We ran DFT (r2SCAN) on a Ga atom (bonded to 4 O and 1 H; to 5 O without the defect; 1.93 Å from the defect) at an O vacancy holding one H (charge -1; as H on metal; the missing O was bonded to 1 In and 2 Ga; nearest metals Ga at 1.8 Å, Ga at 2.0 Å, In at 2.5 Å, Zn at 3.3 Å and Ga at 3.4 Å) in amorphous In-Ga-Zn oxide (In:Ga:Zn = 1:4:1) (remark: such values missed their lab check; a learned potential made the glass; it may ionize in a larger cell; metals trap two of the electrons, and in HSE06 such forms are almost never as stable as charge +1; the sign means little, as η is near 1) and found that its nuclear quadrupole coupling constant C_Q of ⁷¹Ga is -19.1 MHz and its η$_{Q}$ is 0.91.
When a Ga atom (bonded to 4 O; 3.79 Å from the defect) at interstitial H (charge +1; as a hydroxyl; nearest metals Zn at 2.5 Å, Ga at 2.5 Å, Ga at 2.5 Å, Ga at 2.6 Å and Zn at 2.8 Å) in amorphous GaZnO_x (Ga/Zn = 1/1) is calculated with HSE06 on r²SCAN geometries (remark: such values missed their lab check; a learned potential made the glass; includes a lasting rearrangement of the glass; the sign means little, as η is near 1), the nuclear quadrupole coupling constant C_Q of ⁷¹Ga is 10.3 MHz.
We ran r²SCAN with semicore states on a Ga atom (bonded to 4 O at 1.83 to 1.85 Å) in amorphous In-Ga oxide (In:Ga = 1:2) (defect-free, quenched sample 6) (remark: such values missed their lab check; a learned potential made the glass) and found that its nuclear quadrupole coupling constant C_Q of ⁷¹Ga is 18.5 MHz.
We ran LAK on r²SCAN geometries on a Ga atom (bonded to 4 O; 3.26 Å from the defect) at an O vacancy (charge 0; the missing O was bonded to 3 Ga; nearest metals Ga at 1.4 Å, Ga at 1.6 Å, Ga at 2.6 Å, Ga at 3.3 Å and Ga at 3.3 Å) in amorphous GaZnO_x (Ga/Zn = 5/1) (remark: such values missed their lab check; a learned potential made the glass; includes a lasting rearrangement of the glass) and found that its nuclear quadrupole coupling constant C_Q of ⁷¹Ga is 25.4 MHz.